According to r2SCAN+U, SrMgNiP2O8 (P-1, no. 2) has a shear modulus of 45 GPa and a Young's modulus of 114 GPa. At the r²SCAN level, Sc2AsSe (I41/amd, no. 141) shows a shear modulus of 59 GPa and a Young's modulus of 145 GPa. At the r²SCAN level, NbW4 (R-3m) shows a shear modulus of 133 GPa and a Young's modulus of 347 GPa. According to r²SCAN, NiGdC2 (Amm2, no. 38) has a shear modulus of 100 GPa and a Young's modulus of 249 GPa.